First-principles data

Crystal & Case & Functional & Remark & Total net spin on carbon atoms [electrons] & Total net spin on silicon atoms [electrons] \\
\hline
beta-silicon carbide & interstitial silicon, 3C polytype, charge state +1, S = 1/2, approximately Cs symmetry & DD-PBE0 on HSE06 geometries & this charge is never the stable one; the state is in doubt & 0.32 & 0.68 \\